First-principles data

formula, space group, system, method, result
VRhPtPd, P4mm, -, PET-OMat-S (machine-learned potential), formation energy from the elements -0.34 eV per atom
V₃Hf₃GeSi₂, P-62m, -, GAM, formation energy from the elements -0.33 eV per atom
Hf₅Zn₄Al, P4/mmm, -, HSE12s, DOS near EF (about ±0.2 eV) 0.341 states/eV per atom
SnPtS₃Te, P3m1, "ε_[11-20] = +1.6%, uniaxial", vdW-DF3-opt1, DOS near EF (about ±0.2 eV) 0.254 states/eV per atom
MgHg2ZnTe4, Pmm2, -, PET-OMAD-S (machine-learned potential), lowest zone-center optical phonon frequency (negative if imaginary) 20.60 cm-1
InGa4P2As3, Imm2, on the lattice of InGa4P2Sb3, r²SCAN, calculated band-gap energy 0.00 eV
Pd₂TeSeO₆, Cm, "uniaxial strain ∥ [010]: +2%, transverse dimensions constant", HSE, calculated minimum direct energy gap 2.723 eV; mh* (harmonic average over directions) 2.190 m_0
Pb₃Hg₂S₂Te₃, Cm, "ε_[010] = +1.6%, uniaxial", GGA-PBEsol, lattice parameter along the a axis 14.84 Å; unit-cell parameter b 4.373 Å; cell length c 10.26 Å; D_calc 8.559 g/cc; mean nearest-neighbour distance 2.832 Å; distance from tellurium to the closest atom in its first coordination shell 2.750 Å
C7H6Cl4N2O2, Cc, at 2 GPa, HSE06+D3, calculated minimum direct energy gap 3.829 eV
GeSb₂Se₄, I-4m2, -, MACE-MPA-0 (machine-learned potential), formation energy from the elements -0.16 eV per atom
CH4N2S, P21/c, -, HSE06+D3, calculated minimum direct energy gap 5.644 eV; mh* (harmonic average over directions) 2.867 m_0
CuNCO, Cm, "ε_[010] = +1.2%, uniaxial", r2SCAN+rVV10, E(ε) − E(0) 0.180 meV/atom; uniaxial tensile stress (negative in compression) 0.360 GPa